When KPt2Al3 (P-3m1) is calculated with DFT (r2SCAN), the formation energy is -0.70 eV/atom.